Formula & Space group & System & Method & Remark & ¹⁴N principal hyperfine coupling constant (smallest in magnitude) [MHz] & Nitrogen-14 hyperfine interaction tensor eigenvalue with the middle absolute value [MHz] & Largest-magnitude principal value of the ¹⁴N hyperfine tensor [MHz] & Part of the ¹⁴N hyperfine constant a_iso due to core-electron spin polarization [MHz] \\
\hline
wurtzite GaN & P63mc & Li on Ga's site next to Sc on Ga's site, charge 0, spin 1, about Cs symmetry, nucleus: N with 3 Ga at 1.94 to 1.96 Å and 1 Li at 2.22 Å, with the most spin, mean of 2 alike & HSE06 & - & -4.31 & -4.68 & 48.2 & -17.9 \\
wurtzite aluminum nitride & P6₃mc & iron replacing aluminum, charge -1, spin 2, about Cs symmetry, nucleus: N with 3 Al at 1.84 Å and 1 Fe at 2.08 Å, 2.08 Å from the atom with the most spin & HSE06 & - & 1.59 & 2.20 & 3.39 & -0.48 \\
beta-silicon nitride & - & silver replacing silicon, charge -2, spin 1/2, about Cs symmetry, nucleus: N with 2 Si at 1.65 Å and 1 Ag at 2.05 Å, 2.05 Å from the atom with the most spin & HSE06 & - & 14.8 & 15.2 & 29.5 & -4.40 \\
h-boron nitride & - & complex formed by a boron antisite on the nitrogen site and a nitrogen antisite on the boron site, at the measured lattice, charge +1, spin 1/2, about Cs symmetry, nucleus: N with 3 B at 1.41 to 1.46 Å, 2.92 Å from the atom with the most spin & HSE06 & - & -0.49 & -0.98 & 8.90 & -3.28 \\
ZrSiO4 & I41/amd & N on O's site, charge +3, spin 1, about C1 symmetry, nucleus: N with 1 O at 1.29 Å and 2 Zr at 2.54 to 2.89 Å, part of the defect and with the most spin & HSE06 & this charge is never the stable one; a lower, rearranged state exists & -13.9 & 49.3 & 53.9 & -41.8 \\
monoclinic hafnium oxide & - & complex formed by calcium replacing hafnium and nitrogen replacing oxygen, charge +2, spin 1/2, on the O site with 3 Hf at a mean 2.08 Å, about C1 symmetry, nucleus: N with 2 O at 1.35 to 1.36 Å, 2 Hf at 2.38 to 2.60 Å and 1 Ca at 2.49 Å, part of the defect and with the most spin & HSE06 & - & 0.59 & 2.64 & 118 & -37.9 \\
3C-silicon carbide & F-43m & complex formed by nitrogen replacing carbon and a vacancy on the silicon sublattice, 3C polytype, charge -1, spin 1, about C3v symmetry, nucleus: N with 3 Si at 1.77 Å, part of the defect, 3.43 Å from the atom with the most spin & HSE06 & - & -1.58 & -1.58 & -1.66 & -0.04 \\
anatase titanium dioxide & I4₁/amd & complex formed by nitrogen replacing oxygen and yttrium replacing titanium, charge +1, spin 1/2, about Cs symmetry, nucleus: N with 1 O at 1.34 Å, 2 Ti at 1.98 to 2.13 Å and 1 Y at 2.42 Å, part of the defect and with the most spin & HSE06 & - & -7.97 & -11.7 & 96.0 & -35.9 \\